Simulation summary

With DD-PBE0 on HSE06 geometries, we obtain for a Ca atom occupying a Zr lattice site in monoclinic zirconia (P2$_{1}$/c, No. 14) (charge -1, spin 1/2, about C1 symmetry, nucleus: Zr with 7 O at 2.03 to 2.31 Å, 4.55 Å from the atom with the most spin) (remark: this charge is never the stable one; the isotropic part lacks core polarization) an anisotropic component (A∥ − A$_{iso}$)/2 of the ⁹¹Zr hyperfine tensor of -0.42 MHz.